{"formula": "CuCsPoTe3", "sg": "#19", "xc": "r²SCAN", "electronic dielectric permittivity εel (r2SCAN meta-GGA)": 12.84}
{"formula": "Ag2SeO4", "sg": "#70", "xc": "r²SCAN", "electronic dielectric permittivity εel (r2SCAN meta-GGA)": 3.69}
{"formula": "P2O5", "sg": "#20", "xc": "r²SCAN", "electronic dielectric permittivity εel (r2SCAN meta-GGA)": 2.31}
{"formula": "Mg2Ge2O4(O2)", "sg": "Pmma", "xc": "r²SCAN", "electronic dielectric permittivity εel (r2SCAN meta-GGA)": 3.39}
{"formula": "N2H8Rb3Al4TaF22", "sg": "#1", "xc": "r²SCAN", "electronic dielectric permittivity εel (r2SCAN meta-GGA)": 1.95}
{"formula": "alpha-NbBiO4", "xc": "r²SCAN", "electronic dielectric permittivity εel (r2SCAN meta-GGA)": 5.54}
{"formula": "Rb3Y2As3O12", "sg": "#230", "xc": "r²SCAN", "electronic dielectric permittivity εel (r2SCAN meta-GGA)": 3.05}
{"formula": "Ag3VO4", "sg": "Pmn21", "xc": "r²SCAN", "electronic dielectric permittivity εel (r2SCAN meta-GGA)": 5.35}
{"formula": "GeS2", "sg": "#180", "xc": "r²SCAN", "electronic dielectric permittivity εel (r2SCAN meta-GGA)": 5.17}
{"formula": "Y2SrO4", "sg": "#174", "xc": "r²SCAN", "electronic dielectric permittivity εel (r2SCAN meta-GGA)": 3.88}
{"formula": "HP-Bi2O3", "xc": "r²SCAN", "electronic dielectric permittivity εel (r2SCAN meta-GGA)": 6.38}
{"formula": "CeBaN2", "sg": "#194", "xc": "r²SCAN", "electronic dielectric permittivity εel (r2SCAN meta-GGA)": 9.56}
{"formula": "TaYSrBaO6", "sg": "#86", "xc": "r²SCAN", "electronic dielectric permittivity εel (r2SCAN meta-GGA)": 4.16}
{"formula": "VNbO5", "sg": "#12", "xc": "r²SCAN", "electronic dielectric permittivity εel (r2SCAN meta-GGA)": 5.56}
{"formula": "Be2ZnSi3N6", "sg": "#5", "xc": "r²SCAN", "electronic dielectric permittivity εel (r2SCAN meta-GGA)": 4.49}
{"formula": "Ga2O3", "sg": "#71", "xc": "r²SCAN", "electronic dielectric permittivity εel (r2SCAN meta-GGA)": 3.89, "lab value": "Ga2O3 (C2/m): electronic permittivity = 3.7 (from n squared)"}
{"formula": "VAsO5", "sg": "#9", "xc": "r²SCAN", "electronic dielectric permittivity εel (r2SCAN meta-GGA)": 3.70}
{"formula": "NiAs-type MgSe", "sg": "P63/mmc", "xc": "r²SCAN", "electronic dielectric permittivity εel (r2SCAN meta-GGA)": 5.85, "lab value": "MgSe (rock salt, Fm-3m): electronic permittivity = 5.9"}
{"formula": "scheelite-type ScVO4", "sg": "I41/a", "xc": "r²SCAN", "electronic dielectric permittivity εel (r2SCAN meta-GGA)": 5.53}
{"formula": "AlN", "sg": "Fm-3m", "xc": "r²SCAN", "electronic dielectric permittivity εel (r2SCAN meta-GGA)": 4.75, "lab value": "AlN (P63mc): electronic permittivity = 4.6"}
{"formula": "ZrIBr", "sg": "#157", "xc": "r²SCAN", "electronic dielectric permittivity εel (r2SCAN meta-GGA)": 6.47}
{"formula": "V2O5", "sg": "Cm", "xc": "r²SCAN", "electronic dielectric permittivity εel (r2SCAN meta-GGA)": 4.84, "lab value": "V2O5 (Pmmn): electronic permittivity = 4"}
{"formula": "Al2MgSe4", "sg": "#166", "xc": "r²SCAN", "electronic dielectric permittivity εel (r2SCAN meta-GGA)": 5.25}
{"formula": "needle-like SrHfSe3", "sg": "Pnma", "xc": "r²SCAN", "electronic dielectric permittivity εel (r2SCAN meta-GGA)": 7.73}